Calculated properties

| Formula | Symmetry | System | Theory | Result |
|---|---|---|---|---|
| TiNb₁₀ | C2/m | Sc_Nb (site 1 of 5), 1 out of 30 | r2SCAN | density of states within about 0.4 eV of the Fermi level 1.378 states/eV per atom |
| Ba₆Mg₇ | R3̄m | neutral V_Mg (6-fold site), 26-atom supercell | r2SCAN | density of states within about 0.4 eV of the Fermi level 1.052 states/eV per atom |
| Si₄CGe₃ | P4̄m2 | Sn_Ge (site 1 of 2), 1 out of 12 | GFN1-xTB (tight binding) | density of states within about 0.4 eV of the Fermi level 0.087 states/eV per atom |
| HfCoSi | Pnma | - | BEEF-vdW | density of states within about 0.4 eV of the Fermi level 0.694 states/eV per atom |
| Pd₂P | P31m | Zn_Pd (11-fold site), 1 out of 18 | HISS | density of states within about 0.4 eV of the Fermi level 0.329 states/eV per atom |
| TaMoS4 | R3m | - | HSE06+D3(BJ) | density of states within about 0.4 eV of the Fermi level 0.288 states/eV per atom |
| RhNi₃Se₈ | P3̄m1 | neutral Se_Ni, 36-atom supercell | HSE06+D3(BJ) | density of states within about 0.4 eV of the Fermi level 0.234 states/eV per atom |
| MgCu₄Bi | F4̄3m | Pt_Cu, 1 out of 16 | r2SCAN+rVV10 | density of states within about 0.4 eV of the Fermi level 0.316 states/eV per atom |
| TiMo₃S₂Te₆ | P3m1 | neutral V_S (site 1 of 2), 36-atom supercell | HSE06 | density of states within about 0.4 eV of the Fermi level 0.245 states/eV per atom |
| Au5Cu2InSn8 | P-1 | Zn substituting for Cu, 1 in 4 | PBEsol | density of states within about 0.4 eV of the Fermi level 0.379 states/eV per atom |
| InBi | P4/nmm | Si_Bi, x_Si = 25% | TM | density of states within about 0.4 eV of the Fermi level 0.480 states/eV per atom |
| TiAg5 | P4/mmm | - | LDA | density of states within about 0.4 eV of the Fermi level 0.658 states/eV per atom |
| LaPt4Ge12 | Im-3 | neutral Pt interstitial, 34-atom cell | r2SCAN+SOC | density of states within about 0.4 eV of the Fermi level 0.343 states/eV per atom |
| Sc₃HfPt₁₂ | P4/mmm | neutral Pt_Sc (site 2 of 2), 32-atom supercell | r2SCAN | density of states within about 0.4 eV of the Fermi level 0.669 states/eV per atom |
| Y₄As₃Sb | Cmmm | neutral V_Y (next to 5 As and 1 Sb), 32-atom supercell | rMS-RPBEl | density of states within about 0.4 eV of the Fermi level 0.298 states/eV per atom |
| TaMn₂Ga | P4/mmm | Sc_Ta, 1 out of 8 | PBEsol | density of states within about 0.4 eV of the Fermi level 0.696 states/eV per atom; spin polarisation near the Fermi level -56.54 %; net spin moment of the cell 18.6 μB; largest spin moment on one atom 1.385 μB |
| LaCu2Bi2S2O4 | C2/m | Cl substituting for S, 1 in 8 | LDA | density of states within about 0.4 eV of the Fermi level 0.283 states/eV per atom |
| MnFeSi₂ | P2₁ | neutral Hᵢ, 32-atom supercell | HSE06 | density of states within about 0.4 eV of the Fermi level 0.235 states/eV per atom; spin polarisation near the Fermi level -14.31 %; net spin moment of the cell 33.08 μB; largest spin moment on one atom 2.817 μB |
| ScCu₅Ga₆Si | P1 | widely separated impurity pair | r2SCAN+D3(BJ)-ATM+SOC | density of states within about 0.4 eV of the Fermi level 0.251 states/eV per atom |
| TiS | P6₃/mmc | Au_Ti, 1 out of 18 | HSE06 | density of states within about 0.4 eV of the Fermi level 0.479 states/eV per atom |
| W₂RuCuAl₄ | Pmm2 | neutral V_Cu, 32-atom supercell | HSE06 | density of states within about 0.4 eV of the Fermi level 0.375 states/eV per atom |
| SrAuZn₁₁ | P1̄ | - | SG4 | density of states within about 0.4 eV of the Fermi level 0.319 states/eV per atom |
| HfScAs | Pmm2 | - | HSE06 | density of states within about 0.4 eV of the Fermi level 0.490 states/eV per atom |
| Ca8Mg4Pd11AuAs16 | I-4m2 | - | TM | density of states within about 0.4 eV of the Fermi level 0.357 states/eV per atom |